{"compound": "rhombohedral Ti₂AlC", "space_group": "R3̄m", "method": "HSE06 hybrid DFT", "E_f [eV per atom]": -0.80}
{"compound": "Y2HfTi3Ir4", "space_group": "C222", "system": "+0.8% uniaxial strain along [100]", "method": "PET-OMAD-S (machine-learned potential)", "remark": "without LO-TO splitting", "ω_max(Γ) [cm-1]": 317}
{"compound": "orthorhombic MgHfZnGa", "space_group": "Pmmm", "system": "ε_biax = +0.75% in the (010) plane", "method": "MACE-MPA-0 (machine-learned potential)", "average volume per atom [A^3/atom]": 17.9}
{"compound": "monoclinic Pb₃Hg₂Se₃Te₂", "space_group": "Cm", "system": "cell parameters taken from Cd₃Hg₂Se₃Te₂", "method": "HSE06 hybrid DFT", "calculated minimum direct band gap [eV]": 1.562}